{"compound": "β-Ga2O3", "space_group": "C2/m", "system": "vacancy of O, on the O site with 4 Ga neighbours at a mean 2.01 Å, net spin 0 μB at charge +2 and 1 μB at charge +1, in a metastable form at charge +1", "method": "HISS", "remark": "one charge is never the lowest (negative U); from an extrapolated curve; such values missed their lab check", "ΔE_rel at q = +1, initial geometry q = +2 [eV]": 1.00, "Huang–Rhys factor on the q = +1 potential energy surface, starting from the q = +2 structure": 31}
{"compound": "HZO (HfZrO₄)", "space_group": "Pc", "system": "W_{Hf}, spin-polarized, total moment 0 μB at charge state +2 and 1 μB at charge state +1", "method": "HISS", "remark": "such values missed their lab check", "ΔE_rel at q = +2, initial geometry q = +1 [eV]": 1.05, "Huang–Rhys factor on the q = +2 potential energy surface, starting from the q = +1 structure": 21, "effective phonon frequency ħΩ for charge state +2 in the +2/+1 configuration coordinate diagram [meV]": 44, "ΔE_rel at q = +1, initial geometry q = +2 [eV]": 1.06, "Huang–Rhys factor on the q = +1 potential energy surface, starting from the q = +2 structure": 22, "effective phonon frequency ħΩ for charge state +1 in the +2/+1 configuration coordinate diagram [meV]": 42}
{"compound": "4H-silicon carbide", "system": "Co_{Si}, hexagonal Si site, spin moment 4 μB in charge state -1 and 3 μB in charge state -2", "method": "HSE", "remark": "the spin is unsure; such values missed their lab check", "ΔE_rel at q = -1, initial geometry q = -2 [eV]": 0.26, "Huang–Rhys factor on the q = -1 potential energy surface, starting from the q = -2 structure": 2.9, "effective phonon frequency ħΩ for charge state -1 in the -1/-2 configuration coordinate diagram [meV]": 79, "ΔE_rel at q = -2, initial geometry q = -1 [eV]": 0.26, "Huang–Rhys factor on the q = -2 potential energy surface, starting from the q = -1 structure": 2.9, "effective phonon frequency ħΩ for charge state -2 in the -1/-2 configuration coordinate diagram [meV]": 79}
{"compound": "bixbyite In2O3", "space_group": "Ia-3", "system": "Al on In's site, on the In site with 6 O neighbours at a mean 2.19 Å, net spin 1 μB at charge +1 and 0 μB at charge 0, in a metastable form at charge 0", "method": "HSE", "remark": "from an extrapolated curve; such values missed their lab check", "ΔE_rel at q = +1, initial geometry q = 0 [eV]": 0.94, "Huang–Rhys factor on the q = +1 potential energy surface, starting from the q = 0 structure": 24}
{"compound": "monoclinic hafnia", "space_group": "P2₁/c", "system": "Coᵢ, spin state with total moment 2 μB for defect charge +1 and 1 μB for defect charge 0, metastable form of the defect at charge 0", "method": "HSE", "remark": "such values missed their lab check", "ΔE_rel at q = +1, initial geometry q = 0 [eV]": 1.03, "Huang–Rhys factor on the q = +1 potential energy surface, starting from the q = 0 structure": 42, "effective phonon frequency ħΩ for charge state +1 in the +1/0 configuration coordinate diagram [meV]": 19, "ΔE_rel at q = 0, initial geometry q = +1 [eV]": 1.00, "Huang–Rhys factor on the q = 0 potential energy surface, starting from the q = +1 structure": 37, "effective phonon frequency ħΩ for charge state 0 in the +1/0 configuration coordinate diagram [meV]": 21}
{"compound": "diamond cubic silicon", "system": "Zn_{Si}, spin-polarized, total moment 1 μB at charge state -1 and 0 μB at charge state -2", "method": "HISS", "remark": "this level is far from its measurements; such values missed their lab check", "ΔE_rel at q = -1, initial geometry q = -2 [eV]": 0.18, "Huang–Rhys factor on the q = -1 potential energy surface, starting from the q = -2 structure": 7.4, "effective phonon frequency ħΩ for charge state -1 in the -1/-2 configuration coordinate diagram [meV]": 24, "ΔE_rel at q = -2, initial geometry q = -1 [eV]": 0.22, "Huang–Rhys factor on the q = -2 potential energy surface, starting from the q = -1 structure": 7.2, "effective phonon frequency ħΩ for charge state -2 in the -1/-2 configuration coordinate diagram [meV]": 30}
{"compound": "α-quartz silicon dioxide", "space_group": "P3₂21", "system": "Ir_{Si}, spin state with total moment 3 μB for defect charge 0 and 2 μB for defect charge -1, metastable form of the defect at charge -1", "method": "HISS", "remark": "such values missed their lab check", "ΔE_rel at q = 0, initial geometry q = -1 [eV]": 1.09, "Huang–Rhys factor on the q = 0 potential energy surface, starting from the q = -1 structure": 36, "effective phonon frequency ħΩ for charge state 0 in the 0/-1 configuration coordinate diagram [meV]": 23, "ΔE_rel at q = -1, initial geometry q = 0 [eV]": 1.06, "Huang–Rhys factor on the q = -1 potential energy surface, starting from the q = 0 structure": 33, "effective phonon frequency ħΩ for charge state -1 in the 0/-1 configuration coordinate diagram [meV]": 24}
{"compound": "zincite (zinc(II) oxide)", "system": "(Vac_{O} + Vac_{O}) complex, spin-polarized, total moment 1 μB at charge state +1 and 0 μB at charge state 0", "method": "r²SCAN", "remark": "one charge is never the lowest (negative U); the pair isn't bound at some charges; such values missed their lab check", "ΔE_rel at q = +1, initial geometry q = 0 [eV]": 0.77, "Huang–Rhys factor on the q = +1 potential energy surface, starting from the q = 0 structure": 46, "effective phonon frequency ħΩ for charge state +1 in the +1/0 configuration coordinate diagram [meV]": 13, "ΔE_rel at q = 0, initial geometry q = +1 [eV]": 0.94, "Huang–Rhys factor on the q = 0 potential energy surface, starting from the q = +1 structure": 42, "effective phonon frequency ħΩ for charge state 0 in the +1/0 configuration coordinate diagram [meV]": 19}
{"compound": "zinc blende SiGe", "system": "Ni_{Si}, ordered-alloy cell, N↑ − N↓ equivalent to 2 μB with defect charge 0 and 1 μB with defect charge -1", "method": "HSE", "remark": "the same atoms are lower as another defect; the spin is unsure; such values missed their lab check", "ΔE_rel at q = 0, initial geometry q = -1 [eV]": 0.15, "Huang–Rhys factor on the q = 0 potential energy surface, starting from the q = -1 structure": 13, "effective phonon frequency ħΩ for charge state 0 in the 0/-1 configuration coordinate diagram [meV]": 12, "ΔE_rel at q = -1, initial geometry q = 0 [eV]": 0.12, "Huang–Rhys factor on the q = -1 potential energy surface, starting from the q = 0 structure": 9.6, "effective phonon frequency ħΩ for charge state -1 in the 0/-1 configuration coordinate diagram [meV]": 13}
{"compound": "IGZO (InGaZnO₄)", "space_group": "P2/m", "system": "Hg_{Ga}, ordered cations, spin moment of 1 μB in the 0 charge state and 0 μB in the -1 charge state", "method": "r²SCAN", "remark": "from an extrapolated curve; such values missed their lab check", "ΔE_rel at q = 0, initial geometry q = -1 [eV]": 0.57, "Huang–Rhys factor on the q = 0 potential energy surface, starting from the q = -1 structure": 14}
{"compound": "hexagonal gallium(III) nitride", "system": "K_{Ga}, spin-polarized, total moment 0 μB at charge state +2 and 1 μB at charge state +1", "method": "r²SCAN", "remark": "the spin is unsure; may be a broken-symmetry spin state; one charge would lose its carrier to a band; from an extrapolated curve; such values missed their lab check", "ΔE_rel at q = +2, initial geometry q = +1 [eV]": 0.42, "Huang–Rhys factor on the q = +2 potential energy surface, starting from the q = +1 structure": 11}
{"compound": "β-silicon nitride", "system": "Bi_{Si}, spin-polarized, total moment 0 μB at charge state -1 and 1 μB at charge state -2", "method": "r²SCAN", "remark": "it has rearranged away from the named sites; such values missed their lab check", "ΔE_rel at q = -1, initial geometry q = -2 [eV]": 1.00, "Huang–Rhys factor on the q = -1 potential energy surface, starting from the q = -2 structure": 28, "effective phonon frequency ħΩ for charge state -1 in the -1/-2 configuration coordinate diagram [meV]": 30, "ΔE_rel at q = -2, initial geometry q = -1 [eV]": 0.97, "Huang–Rhys factor on the q = -2 potential energy surface, starting from the q = -1 structure": 31, "effective phonon frequency ħΩ for charge state -2 in the -1/-2 configuration coordinate diagram [meV]": 26}